Computed values

At the DFT (r2SCAN) level, a Ga atom (bonded to 4 O at 1.81 to 1.95 Å) (the lower in coupling of 2 such) in InGaZnO4 in a low-density amorphous state at 4.75 g/cm³ (pristine, quenched model 4) (remark: such values missed their lab check; a learned potential made the glass) shows a C_Q(⁷¹Ga) of 22.3 MHz and a η (EFG) of 0.20.